Simulation summary

Pb2ZrTiO6 (PZT 50/50) (I4mm)
functional: PET-OMat-S (machine-learned potential)
remark: doubtful: the cell and its end members may not have kept one structure
energy of mixing from PbTiO3 and PbZrO3 in the P4mm structure: 11.02 meV/atom